Formula	Space group	Case	Theory	Result
In4PAs3	P-43m	+1.6% uniaxial strain along [111]	PET-OMAD-S (machine-learned potential)	lowest Γ-point phonon frequency excluding acoustic modes (imaginary reported as negative) 52.15 cm⁻¹
anatase titanium dioxide	I41/amd	-	PBE	lowest Γ-point phonon frequency excluding acoustic modes (imaginary reported as negative) 118.6 cm⁻¹
Ti4PdPt3Ge4	P-43m	-	PBEsol	lowest Γ-point phonon frequency excluding acoustic modes (imaginary reported as negative) 104.9 cm⁻¹; extraordinary minus ordinary refractive index 0.000
InGaPSb	Pmm2	-	SevenNet-l3i5+D3(BJ) (machine-learned potential)	lowest Γ-point phonon frequency excluding acoustic modes (imaginary reported as negative) 73.11 cm⁻¹
ZrTeO4	Cmmm	-	PBEsol	lowest Γ-point phonon frequency excluding acoustic modes (imaginary reported as negative) -239.2 cm⁻¹; mean high-frequency relative permittivity 7.186
WRuIr2O8	Cmmm	-	PET-OMat-S (machine-learned potential)	lowest Γ-point phonon frequency excluding acoustic modes (imaginary reported as negative) 158.8 cm⁻¹
cubic LaAlO3	Pm-3m	+2.4% biaxial strain in the (001) plane, other dimensions held	PBEsol	lowest Γ-point phonon frequency excluding acoustic modes (imaginary reported as negative) 103.3 cm⁻¹
wurtzite BP	P63mc	-	WC	lowest Γ-point phonon frequency excluding acoustic modes (imaginary reported as negative) 207.5 cm⁻¹